1. Ir(111)-(2×2) with 0.25 ML of O in fcc sites, O atom (in Cl3OW; bonded to W) of reacted WOCl4 (split into Cl3OW (on Ir and O) and Cl (on Ir)), coverage 0.98 per nm²: r²SCAN ΔSCF on r²SCAN+rVV10 geometries (remark: not checked against measurements; other products may be lower) O 1s binding energy shift relative to O bonded to W in gas-phase WOCl4 (work function of the adsorbate-free surface added) -2.81 eV, O 1s BE shift, initial-state part (adsorbate-free surface WF added, reference: O bonded to W in gas-phase WOCl4) -0.29 eV, O 1s BE shift due to final-state effects, referenced to O bound to W in WOCl4 vapor (WF of the adsorbate-free surface added to the BE) -2.52 eV